Computed values

Calculations on the aqueous equilibrium [Cd(H2O)7]²⁺ + C3H3N2⁻ ⇌ [Cd(C3H4N2)(OH)(H2O)4]⁺ + 2 H2O (ligand, in any protonation state: imidazole) with DLPNO-CCSD(T)/CBS//B3LYP-D4 plus ωB97M-V/SMD solvation with no outer waters (remark: the same calculation in ωB97M-V/SMD missed its lab check; the method's mean absolute error on like measurements is 9.5 log units) yield a log10 of the complex formation constant at 25 °C of 12.6.
With DD-RSH-CAM, we obtain for a Cl atom occupying a N lattice site (ClN) in cubic BN in No. 216 a d_min(Cl–B), q = -1 of 1.78 Å, a distance of the Cl atom from the lattice site, charge -1 of 0.01 Å, a d_min(Cl–B), q = -2 of 1.77 Å and a distance of the Cl atom from the lattice site, charge -2 of 0.01 Å.
With r²SCAN+rVV10, we obtain for perovskite SrTiO3 with 1 Zn for Ti and 2 Nb for Ti in 4 formula units (lowest arrangement found, stress-free, space group P1, pseudocubic axes a ≤ b ≤ c) (remark: this method missed its lab check; the cell is polar, so this may be a frozen ferroelectric's response; omits the quantum motion that keeps real SrTiO3 non-polar) a soft-mode wavenumber along a of 39 cm⁻¹, a frequency of the soft mode polarized along b of 56 cm⁻¹, a soft-mode frequency (E ∥ c) of 187 cm⁻¹, a fraction of the a-axis ionic permittivity due to the soft mode of 0.20, a soft-mode share of the b-axis lattice permittivity of 0.16 and a relative weight of the soft mode in the phonon part of the permittivity (E ∥ c) of 0.32.
Calculations on an N atom (in C10H28N5Ta; bonded to 2 C and Ta; N-C 1.32 to 1.47 Å, N-Ta 2.23 Å) of reacted Ta(NMe2)5 (split into C10H28N5Ta (on Ir and O) and 2 × H (on Ir)) on Ir(111) with one fcc-bound O atom per four top-layer Ir atoms (2×2 periodicity) (surface coverage 0.98 nm⁻²) with PBEsol ΔSCF on r²SCAN+rVV10 geometries (remark: its lab check passed, but had no case like this; other products may be lower) yield a N 1s core-level binding energy (CLBE, Fermi-level reference, aligned to one measured peak) of 397.69 eV.
With LDA, we obtain for wurtzite AlN co-doped with In (16.7% of cation sites) and Y (16.7% of cation sites) (no applied stress, one SQS realization with cell contents Al₃₂In₈Y₈N₄₈) (remark: not checked against measurements) a lattice parameter a of 3.266 Å and a c-axis lattice constant of 5.167 Å.
Calculations on the reaction in water in which HO₂⁻ retains its O–O bond while cleaving the Si–O bond of a SiF₃-OSi(OH)₃ cluster used to model SiO₂ (3 additional explicit waters, etchant concentration 1 mol/L, associative mechanism, alternative to the lowest-energy path located) with r²SCAN-D4/SMD//B3LYP-D4 (remark: this method missed its lab check; the vibrations don't confirm a saddle) yield a Gibbs free energy barrier at 25 °C (largest rise from the reactants or any preceding minimum) of 50.1 kJ mol⁻¹.
With HSE06 on r²SCAN+rVV10 geometries, we obtain for Zn-Si co-doped h-BN-like AlN (8.33% Zn, 8.33% Si of cation sites), constrained to be planar (epitaxial constraint: wurtzite-phase (0001), biaxial strain -3%, single quasirandom configuration, Al₄₀Zn₄Si₄N₄₈) (remark: this method missed its lab check) a theoretical electronic band gap (counting any defect levels) of 4.4 eV.
Calculations on isopropoxodimethylaluminium adsorbed on a full inhibitor layer of bis(dimethylamino)dimethylsilane (bound by SiMe2(NMe2)2 + H* → SiC4H12N* + C2H7N; 1.8 per nm²), less one molecule per cell, on amorphous Al2O3 with 7.2 OH per nm² (1.11 nm² cell) with ωB97M-V//r²SCAN+rVV10 (remark: not checked against measurements; one patch of a glass that a learned potential made; the slab has a lower form) yield an E_ads of the molecule (negative = bound) of -2.57 eV.
With transition-state theory on ωB97M-V//r²SCAN+rVV10, we obtain for the reaction N-H* + Si2Cl6 → N-Si(SiCl3)Cl2* + HCl (first ligand exchange; SiCl3 = trichlorosilyl) on beta-Si₃N₄ (0001) surface, 6.0 NH₂/nm² + 6.0 NH/nm² (surface cell area 1.50 nm²) (remark: r2SCAN+rVV10 missed its lab check on barriers) a log10 r (r in s⁻¹ per free site), from the gas phase at 1 Torr and 100 °C of 2.3, a log10 r (r in s⁻¹ per free site), from the gas phase at 1 Torr and 200 °C of 1.6, a log10 r (r in s⁻¹ per free site), from the gas phase at 1 Torr and 300 °C of 1.2, a log10 r (r in s⁻¹ per free site), from the gas phase at 1 Torr and 400 °C of 0.9, a log10 k (s⁻¹) for barrier crossing from the adsorbed state, 100 °C of 5.9 and a log10 k (s⁻¹) for barrier crossing from the adsorbed state, 200 °C of 7.4.
With HSE06, we obtain for a Cl atom occupying an As lattice site (ClAs) in cubic BAs (charge q = 0, 2S = 2) (remark: from a small supercell, whose images affect the defect strongly) a d(Cl–B) for the 2 closest B atoms of 1.95 Å, a k_stretch(Cl–B) for the 2 nearest B atoms of 3.4 eV/Å², an interatomic distance r(Cl–B) to the 3rd through 4th closest B atoms of 2.67 Å and a Cl–B stretching force constant for the 3rd to 4th nearest B atoms of 1.9 eV/Å².
Calculations on gaseous AlCl(NEtMe) (name: chloro(ethylmethylamido)aluminium) with ωB97X-D3(BJ) yield a zero-point vibrational energy of 3.074 eV.
Calculations on the reaction aniline → NHPh* + H* (by N-H scission) on amino-functionalized HfO₂(001) (monoclinic phase, μ-NH₂ coverage 3.8/nm², μ-OH coverage 3.8/nm²) (1.06 nm² surface unit cell) with r²SCAN+rVV10 (remark: the slab has a lower form) yield a d_TS(H–N) of the bond formed in the reaction of 1.23 Å, a d_TS(N–Hf) of the bond formed in the reaction of 2.32 Å, a d_TS(N–H) of the bond cleaved in the reaction of 1.40 Å and a lower bound for the imaginary normal-mode frequency of the first-order saddle point of 919 cm⁻¹.